Simulation summary

stannite Cu2ZnSiTe4, vacancy on the Te sublattice
functional: DD-RSH-CAM
zero phonon line (hole capture at charge -1): 0.84 eV
relaxation energy (hole capture at charge -1): 0.35 eV
emission peak if radiative (hole capture at charge -1): 0.49 eV
emission width at 300 K (hole capture at charge -1): 0.32 eV

KSi2P3 (001) (C2/c), terminated by P over K
functional: r²SCAN
calculated gap at face: 1.23 eV

MgCd2ZnO4 (Imma), Zn vacancy
functional: r²SCAN with HSE06 band edges
unpaired electrons (charge -1): 1
unpaired electrons (charge -2): 0.00

m-hafnium dioxide, complex formed by Hf-site In and the F interstitial
functional: HSE
remark: In_Hf–F_i(0) can rearrange into a lower defect; the host may rearrange around In_Hf–F_i(0); In_Hf–F_i can rearrange into a lower defect; the host may rearrange around F_i(0); F_i can rearrange into a lower defect
binding energy (positive if they attract) (In_Hf(0) + F_i(0) → In_Hf–F_i(0)): 1.76 eV